Calculated properties

- HCl-mediated Ge–O cleavage of Ge(OH)F2-OSiH3 in water (cluster model for the oxide of SiGe), microsolvated by 3 additional H2O, c(preassociated etchant) = 1 mol/L, associative path: ωB97M-V/SMD//B3LYP-D4 (remark: this method missed its lab check) ΔG(separated reactants → reactant complex) at 25 °C 22.5 kJ/mol, relative Gibbs energy of TS1 (Ge-Cl formation, 25 °C, separated reactants taken as zero) 24.9 kJ/mol, free energy of intermediate 1 (adduct) at 25 °C with respect to the separated reactants -10.5 kJ/mol, Gibbs free energy ΔG at 25 °C of the second transition state, in which the Ge–O bond forms and hydrogen is transferred, referenced to infinitely separated reactants 9.1 kJ/mol, Gibbs free energy of the second intermediate (adduct) relative to the separated reactants at 25 °C -22.5 kJ/mol, ΔG‡ of TS3 (step with 2 H transfers) with respect to the separated reactants at 25 °C 2.9 kJ/mol
- the aqueous cleavage of the Si-Si bond of Si(SiH3)F2-SiH3 (a cluster model of silicon) by F⁻, 4 further explicit waters, etchant at 1 mol/L, associative path: ωB97M-V/C-PCM//B3LYP-D4 (remark: this method missed its lab check) ΔG(separated reactants → reactant complex) at 25 °C 19.1 kJ/mol, free energy of intermediate 1 (adduct) at 25 °C with respect to the separated reactants -14.6 kJ/mol, relative Gibbs energy ΔG of INT2 (bond cleaved, incoming group bound to the central atom, 25 °C, separated reactants as zero) 35.8 kJ/mol, Gibbs energy ΔG at 25 °C of the third TS referenced to the separated reactants (Si–O bond formation accompanied by 2 hydrogen transfers) 43.2 kJ/mol, Gibbs free energy of the product complex relative to the separated reactants at 25 °C -138.8 kJ/mol
- the aqueous cleavage of the Si-H bond of Si(GeH3)3-H (a cluster model of SiGe) by acid hydrolysis with H3O⁺, 3 further explicit waters, etchant at 1 mol/L, direct path with no adduct: PBE0-D3(BJ)/SMD//B3LYP-D4 (remark: this method missed its lab check; probably too high, as the hydronium must stay beside the bond) ΔG(separated reactants → reactant complex) at 25 °C 31.1 kJ/mol, free energy change at 25 °C from the separate reactants to the transition state for Si-O bond making, Si-H bond breaking and 3 H transfers 134.5 kJ/mol, Gibbs free energy of the product complex relative to the separated reactants at 25 °C 5.2 kJ/mol
- HF2⁻-induced Si–H bond rupture in Si(SiH3)3-H (a molecular model of silicon) in aqueous media, microsolvated by 2 extra waters, 1 mol/L etchant, associative route: DLPNO-CCSD(T)/CBS//B3LYP-D4 plus ωB97M-V/SMD solvation (remark: this method missed its lab check) ΔG(separated reactants → reactant complex) at 25 °C 34.8 kJ/mol, relative Gibbs energy of TS1 (Si-F formation, 25 °C, separated reactants taken as zero) 85.4 kJ/mol, ΔG(INT) vs. separated reactants (adduct, 25 °C) 76.2 kJ/mol, Gibbs free energy of the product complex relative to the separated reactants at 25 °C -26.7 kJ/mol
- Si–O bond cleavage in Si(OSiH3)(OH)2-OSiH3 (a cluster model of SiO2) by F⁻ in aqueous solution, microsolvated by 4 extra waters, 1 mol/L etchant, associative route: LC-ωPBE-D3(BJ)/SMD//B3LYP-D4 (remark: this method missed its lab check) ΔG(separated reactants → reactant complex) at 25 °C 14.0 kJ/mol, relative Gibbs energy of TS1 (Si-F formation, 25 °C, separated reactants taken as zero) 45.6 kJ/mol, ΔG(INT) vs. separated reactants (adduct, 25 °C) 30.6 kJ/mol, Gibbs free energy of TS2 (Si–O bond cleavage) relative to the separated reactants at 25 °C 69.7 kJ/mol, Gibbs free energy of the product complex relative to the separated reactants at 25 °C 34.7 kJ/mol
- the aqueous cleavage of the Ti-N bond of Ti(NH2)3-NHTi(NH2)3 (a cluster model of a nitrogen-rich nitride of Ti) by HO2⁻ (keeping its O-O bond), 3 further explicit waters, etchant at 1 mol/L, a path on which the metal first binds the new group: LC-ωPBE-D3(BJ)/SMD//B3LYP-D4 (remark: this method missed its lab check; includes the metal's uptake of water; the metal may hold too few waters; forms with a further bridge, which can be much lower, were left out) ΔG(separated reactants → reactant complex) at 25 °C -317.2 kJ/mol, Gibbs free energy of the first transition state (Ti-O bond formation and H transfer) relative to the separated reactants at 25 °C -317.7 kJ/mol, Gibbs free energy of the first intermediate (bond intact, new non-water ligand on the metal) relative to the separated reactants at 25 °C -326.2 kJ/mol, ΔG(IM2) relative to isolated reactants (bond unbroken, new metal-bound group other than H₂O, T = 25 °C) -357.7 kJ/mol, free energy of the third activated complex (H transfer) relative to the sum of the individual reactant free energies at 25 °C -357.2 kJ/mol, IM3 free energy (ΔG) measured from the separate reactants at 25 °C with a new group other than water attached to the metal before bond cleavage -373.8 kJ/mol
- the aqueous cleavage of the Si-N bond of Si(NH2)F2-N(SiH3)2 (a cluster model of silicon nitride) by two HF, 3 further explicit waters, etchant at 1 mol/L, its parts already together, associative path: ωB97M-V/SMD//B3LYP-D4 (remark: this method missed its lab check) ΔG(separated reactants → reactant complex) at 25 °C 37.6 kJ/mol, free energy of intermediate 1 (adduct) at 25 °C with respect to the separated reactants -32.5 kJ/mol, Gibbs free energy ΔG at 25 °C of the second transition state, in which the Si–F bond forms and hydrogen is transferred, referenced to infinitely separated reactants -26.9 kJ/mol, Gibbs free energy of the second intermediate (adduct) relative to the separated reactants at 25 °C -57.4 kJ/mol, ΔG‡ of TS3 (step with 2 H transfers) with respect to the separated reactants at 25 °C -46.9 kJ/mol, ΔG(INT3, adduct) vs. separated reactants at 25 °C -101.4 kJ/mol
- OH⁻ cleavage of the Si-O bond in Si(OSiH3)(OH)2-OH, a cluster model of SiO2, in aqueous solution, microsolvated by 3 extra waters, 1 mol/L etchant, associative route: DLPNO-CCSD(T)/CBS//B3LYP-D4 plus ωB97M-V/SMD solvation (remark: this method missed its lab check) ΔG(separated reactants → reactant complex) at 25 °C -14.4 kJ/mol, relative Gibbs energy of TS1 (Si-O formation, 25 °C, separated reactants taken as zero) 39.3 kJ/mol, ΔG(INT) vs. separated reactants (adduct, 25 °C) 6.2 kJ/mol, Gibbs free energy of TS2 (Si–O bond cleavage with H transfer) relative to the separated reactants at 25 °C 42.3 kJ/mol, Gibbs free energy of the product complex relative to the separated reactants at 25 °C -14.9 kJ/mol
- water-induced Si–Si bond scission in the SiF3-SiH2SiH3 cluster model of silicon in aqueous solution, associative reaction in pure water with 3 more waters included explicitly: LC-ωPBE-D3(BJ)/SMD//B3LYP-D4 (remark: this method missed its lab check) ΔG(separated reactants → reactant complex) at 25 °C 22.4 kJ/mol, Gibbs free energy of the first transition state (Si-O bond formation and H transfer) relative to the separated reactants at 25 °C 49.8 kJ/mol, ΔG(INT) vs. separated reactants (adduct, 25 °C) 4.8 kJ/mol, G(TS2) − G(separated reactants) for Si–Si breaking with 3 H transfers at 25 °C 100.8 kJ/mol, Gibbs free energy of the product complex relative to the separated reactants at 25 °C -85.0 kJ/mol
- the aqueous cleavage of the Si-O bond of Si(OH)3-OC(O)CH3 (a cluster model of deposited SiO2) by HF2⁻, 3 further explicit waters, etchant at 1 mol/L, associative path: ωB97M-V/C-PCM//B3LYP-D4 (remark: this method missed its lab check) ΔG(separated reactants → reactant complex) at 25 °C 5.7 kJ/mol, Gibbs free energy of the first transition state (Si-F bond formation and H transfer) relative to the separated reactants at 25 °C 28.0 kJ/mol, ΔG(INT) vs. separated reactants (adduct, 25 °C) 0.4 kJ/mol, Gibbs free energy of TS2 (Si–O bond cleavage with H transfer) relative to the separated reactants at 25 °C 8.8 kJ/mol, Gibbs free energy of the product complex relative to the separated reactants at 25 °C -16.3 kJ/mol
- aqueous oxidation of the Si-As bond of SiF3-AsH2 (a cluster model of arsenic-doped silicon) by peracetic acid, stepwise oxidation mechanism, 3 additional explicit waters, etchant concentration 1 mol/L: r2SCAN-D4/SMD//B3LYP-D4 (remark: this method missed its lab check) ΔG(separated reactants → reactant complex) at 25 °C 32.5 kJ/mol, Gibbs free energy of the first transition state (Si-O bond formation and H transfer) relative to the separated reactants at 25 °C 32.2 kJ/mol, ΔG(INT) vs. separated reactants (adduct, 25 °C) 11.9 kJ/mol, Gibbs free energy of TS2 (As–O bond formation, Si–As and O–O bond cleavage, H transfer) relative to the separated reactants at 25 °C 13.5 kJ/mol, Gibbs free energy of the product complex relative to the separated reactants at 25 °C -369.6 kJ/mol
- aqueous cleavage of the Ge-Ge bond of GeH3-GeH3 (a cluster model of germanium) by OH⁻ with N(CH3)4⁺, 3 additional explicit water molecules, 1 M preassociated etchant, direct pathway without adduct formation: ωB97M-V/C-PCM//B3LYP-D4 (remark: this method missed its lab check) ΔG(separated reactants → reactant complex) at 25 °C 38.2 kJ/mol, Gibbs energy of activation Δ‡G at 25 °C for step 1 (germanium–oxygen bond formation, germanium–germanium bond cleavage and hydrogen transfer) referenced to the separated reactants 72.9 kJ/mol, ΔG of the intermediate vs. separated reactants (bond broken, new group bound to the center, 25 °C) 60.8 kJ/mol, Gibbs free energy of the product complex relative to the separated reactants at 25 °C 32.8 kJ/mol
- the aqueous cleavage of the Ge-O bond of Ge(OGeH3)2(OH)-OGeH3 (a cluster model of GeO2) by water, 3 further explicit waters, in pure water, associative path: r2SCAN-D4/SMD//B3LYP-D4 (remark: this method missed its lab check) ΔG(separated reactants → reactant complex) at 25 °C 4.7 kJ/mol, G_rel of the 1st TS (Ge–O formation with 2-fold H transfer, 25 °C, separated reactants as reference) 48.9 kJ/mol, free energy of intermediate 1 (adduct) at 25 °C with respect to the separated reactants 28.9 kJ/mol, Gibbs free energy of the second intermediate (adduct) relative to the separated reactants at 25 °C 27.9 kJ/mol, Gibbs free energy of TS2 (Ge–O bond cleavage) relative to the separated reactants at 25 °C 31.2 kJ/mol, Gibbs free energy of the product complex relative to the separated reactants at 25 °C 11.9 kJ/mol
- scission of the Si-N bond of Si(NH2)2(OH)-NHSiH3 (a Si3N4 model cluster) by HF2⁻ in aqueous solution, no additional explicit H2O molecules, 1 mol/L etchant, associative route: LC-ωPBE-D3(BJ)/SMD//B3LYP-D4 (remark: this method missed its lab check; with so few waters the separated reactants lie too high, so the etchant seems too reactive) ΔG(separated reactants → reactant complex) at 25 °C 11.8 kJ/mol, relative Gibbs energy of TS1 (Si-F formation, 25 °C, separated reactants taken as zero) 61.5 kJ/mol, free energy of intermediate 1 (adduct) at 25 °C with respect to the separated reactants -9.1 kJ/mol, TS2 free energy referenced to the free reactants (H-transfer step, T = 25 °C) 67.9 kJ/mol, Gibbs free energy of the second intermediate (adduct) relative to the separated reactants at 25 °C 22.1 kJ/mol, Gibbs free energy of the product complex relative to the separated reactants at 25 °C -24.3 kJ/mol
- Si–O bond cleavage in SiF3-OSiH3 (a cluster model of SiO2) by HF2⁻ in aqueous solution, microsolvated by 2 extra waters, 1 mol/L etchant, associative route: ωB97M-V/C-PCM//B3LYP-D4 (remark: this method missed its lab check) ΔG(separated reactants → reactant complex) at 25 °C 24.8 kJ/mol, free energy of intermediate 1 (adduct) at 25 °C with respect to the separated reactants -20.5 kJ/mol, Gibbs free energy ΔG at 25 °C of the second transition state, in which the Si–F bond forms and hydrogen is transferred, referenced to infinitely separated reactants -1.2 kJ/mol, Gibbs free energy of the second intermediate (adduct) relative to the separated reactants at 25 °C 0.0 kJ/mol, ΔG‡ of TS3 (step with 2 H transfers) with respect to the separated reactants at 25 °C 2.7 kJ/mol, ΔG(INT3, adduct) vs. separated reactants at 25 °C -41.2 kJ/mol
- the aqueous cleavage of the Si-N bond of Si(NH2)2(OH)-N(SiH3)2 (a cluster model of silicon nitride) by OH⁻ with N(CH3)4⁺, 3 further explicit waters, etchant at 1 mol/L, its parts already together, associative path: PBE0-D3(BJ)/SMD//B3LYP-D4 (remark: this method missed its lab check) ΔG(separated reactants → reactant complex) at 25 °C -13.7 kJ/mol, Gibbs free energy of the first transition state (Si-O bond formation and H transfer) relative to the separated reactants at 25 °C 50.7 kJ/mol, ΔG(INT) vs. separated reactants (adduct, 25 °C) 19.5 kJ/mol, Gibbs free energy of TS2 (Si–N bond cleavage with H transfer) relative to the separated reactants at 25 °C 51.9 kJ/mol, Gibbs free energy of the product complex relative to the separated reactants at 25 °C -28.9 kJ/mol
- Ti(OH)3-NHTi(OH)3 + H2O reaction (aq, Ti–N cleavage, cluster model of oxidized Ti nitride surface), hydrolyzed in pure water, 3 more waters included explicitly: LC-ωPBE-D3(BJ)/SMD//B3LYP-D4 (remark: this method missed its lab check; includes the metal's uptake of water; the metal may hold too few waters; forms with a further bridge, which can be much lower, were left out) ΔG(separated reactants → reactant complex) at 25 °C -16.6 kJ/mol, Gibbs free energy of activation for Ti–N bond cleavage at 25 °C relative to the separated reactants 5.3 kJ/mol, Gibbs free energy of the product complex relative to the separated reactants at 25 °C -77.8 kJ/mol
- reaction of Si(CH3)3–NHSiH3 (model compound for SiCN) with H3PO4 and the H3O⁺ ion that cleaves the Si–N linkage in water, 3 additional explicit water molecules, 1 M preassociated etchant, direct pathway without adduct formation: r2SCAN-D4/SMD//B3LYP-D4 (remark: this method missed its lab check) ΔG(separated reactants → reactant complex) at 25 °C -5.1 kJ/mol, transition-state free energy relative to infinitely separated reactants at 25 °C (Si–O bond forms as Si–N bond breaks, with H transfer) 24.6 kJ/mol, Gibbs free energy of the product complex relative to the separated reactants at 25 °C -58.6 kJ/mol
- the aqueous cleavage of the Si-H bond of SiH(NH2)2-H (a cluster model of hydrogen-rich nitride or polysilazane) by F⁻, 3 further explicit waters, etchant at 1 mol/L, associative path: PBE0-D3(BJ)/SMD//B3LYP-D4 (remark: this method missed its lab check) ΔG(separated reactants → reactant complex) at 25 °C 28.4 kJ/mol, G_rel of the 1st TS (Si–O formation with 2-fold H transfer, 25 °C, separated reactants as reference) 77.8 kJ/mol, free energy of intermediate 1 (adduct) at 25 °C with respect to the separated reactants 7.9 kJ/mol, G_rel(TS2) at 25 °C (Si–F bond making, isolated reactants = 0) 64.2 kJ/mol, Gibbs free energy of the second intermediate (adduct) relative to the separated reactants at 25 °C 36.4 kJ/mol, free energy at 25 °C of the third activated complex (cleavage of the Si-H bond) with the separated reactants taken as zero 79.6 kJ/mol
- aqueous cleavage of the Si-N bond of Si(OSi(OH)3)(OH)2-NHSiH3 (a cluster model of nitride with silica on it) by H2PO4⁻, microsolvated by 3 extra waters, 1 mol/L etchant, associative route: ωB97M-V/SMD//B3LYP-D4 (remark: this method missed its lab check) ΔG(separated reactants → reactant complex) at 25 °C -8.7 kJ/mol, relative Gibbs energy of TS1 (Si-O formation, 25 °C, separated reactants taken as zero) 38.0 kJ/mol, ΔG(INT) vs. separated reactants (adduct, 25 °C) -13.1 kJ/mol, Gibbs free energy of TS2 (Si–N bond cleavage) relative to the separated reactants at 25 °C -2.2 kJ/mol, Gibbs free energy of the product complex relative to the separated reactants at 25 °C -42.6 kJ/mol
- F⁻-induced scission of the Hf–O bond of Hf(OH)3-OSi(OH)3 (a model cluster for Hf silicate) in water, microsolvated by 3 extra waters, 1 mol/L etchant, metal binds the entering ligand first: ωB97M-V/C-PCM//B3LYP-D4 (remark: this method missed its lab check; includes the metal's uptake of water; the metal may hold too few waters; forms with a further bridge, which can be much lower, were left out) ΔG(separated reactants → reactant complex) at 25 °C -85.8 kJ/mol, relative Gibbs energy of TS1 (Hf-F formation, 25 °C, separated reactants taken as zero) -49.9 kJ/mol
- the aqueous cleavage of the Zr-O bond of Zr(OH)3-OZr(OH)3 (a cluster model of ZrO2) by H3PO4, 2 further explicit waters, etchant at 1 mol/L, a path on which the metal first binds the new group: ωB97M-V/SMD//B3LYP-D4 (remark: this method missed its lab check; includes the metal's uptake of water; the metal may hold too few waters; forms with a further bridge, which can be much lower, were left out) ΔG(separated reactants → reactant complex) at 25 °C -71.4 kJ/mol, relative Gibbs energy of TS1 (Zr-O formation, 25 °C, separated reactants taken as zero) -68.6 kJ/mol, Gibbs free energy of the first intermediate (bond intact, new non-water ligand on the metal) relative to the separated reactants at 25 °C -108.4 kJ/mol, TS2 free energy referenced to the free reactants (H-transfer step, T = 25 °C) -92.1 kJ/mol, ΔG(IM2) relative to isolated reactants (bond unbroken, new metal-bound group other than H₂O, T = 25 °C) -115.9 kJ/mol, ΔG(isolated reactants → TS3) at 25 °C with the Zr-O bond forming in TS3 -115.6 kJ/mol
- Hf–O bond cleavage in HfF3-OHf(OH)3 (a cluster model of HfO2) by HF in aqueous solution, microsolvated by 3 extra waters, 1 mol/L etchant, metal binds the entering ligand first: ωB97M-V/SMD//B3LYP-D4 (remark: this method missed its lab check; includes the metal's uptake of water; the metal may hold too few waters; forms with a further bridge, which can be much lower, were left out) ΔG(separated reactants → reactant complex) at 25 °C -109.9 kJ/mol, Gibbs free energy of the first transition state (Hf-F bond formation and H transfer) relative to the separated reactants at 25 °C -86.1 kJ/mol, relative Gibbs energy ΔG of the intermediate (bond uncleaved, incoming non-water group bound to the metal, 25 °C, separated reactants as zero) -177.0 kJ/mol, Gibbs free energy of TS2 (Hf–O bond cleavage) relative to the separated reactants at 25 °C -111.5 kJ/mol, Gibbs free energy of the product complex relative to the separated reactants at 25 °C -131.0 kJ/mol
- Si–Ge bond cleavage in Si(OH)3-Ge(SiH3)3 (a cluster model of SiGe) by HF in aqueous solution, microsolvated by 3 extra waters, 1 mol/L etchant, associative route: ωB97M-V/SMD//B3LYP-D4 (remark: this method missed its lab check) ΔG(separated reactants → reactant complex) at 25 °C 20.0 kJ/mol, relative Gibbs energy of TS1 (Si-F formation, 25 °C, separated reactants taken as zero) 54.1 kJ/mol, free energy of intermediate 1 (adduct) at 25 °C with respect to the separated reactants 39.8 kJ/mol, Gibbs free energy of TS2 (Si–Ge bond cleavage) relative to the separated reactants at 25 °C 43.6 kJ/mol, relative Gibbs energy ΔG of INT2 (bond cleaved, incoming group bound to the central atom, 25 °C, separated reactants as zero) 15.3 kJ/mol, free energy of the third activated complex (H transfer) relative to the sum of the individual reactant free energies at 25 °C 16.7 kJ/mol